Computed values

Cr1 O6 Pu1 Zn1 (P-31c) was studied in r2SCAN, where its DOS effective mass m_d* of the conduction band equals 14 mₑ, its electron effective density of states (Nc) at 300 K equals 1.3e+21 per cm³, its CB1–CB2 separation within the CBM spin channel equals 0.00 eV, its separation between E_c↑ and E_c↓ equals 0.38 eV, its m_h equals 3.7 mₑ and its hole DOS mass m_dh equals 6.1 mₑ.